First-principles data

beta-Si₃N₄, N vacancy next to an O-on-N substitution (VN–ON), charge +1, spin 1/2, on the N site with 3 Si at a mean 1.73 Å and the N site with 3 Si at a mean 1.74 Å, about Cs symmetry, nucleus: N with 3 Si at 1.71 to 1.75 Å, 3.6 Å from the atom with the most spin, mean of 2 alike by PBEsol on HSE06 geometries (remark: this charge is never the stable one) => isotropic ¹⁴N hyperfine coupling a 7.37 MHz, axial ¹⁴N hyperfine coupling b (A∥ = a + 2b) 1.20 MHz, quadrupole coupling eQVzz/h of ¹⁴N -2.15 MHz, net spin on the atom (in its Voronoi cell) 0.023 electrons